rhombohedral RbHoSe2 (10-14) on a cubic GaSb (110) substrate by r²SCAN+rVV10 => ideal work of separation 0.43 J/m^2, closest atomic contact across the interface 2.54 Å, dipole potential step across the interface -1.15 eV
Pca21 ZrO2(210) on R-3m LiCoO2(0001) by r²SCAN+rVV10 => ideal work of separation 2.17 J/m^2, closest atomic contact across the interface 1.80 Å, dipole potential step across the interface 3.23 eV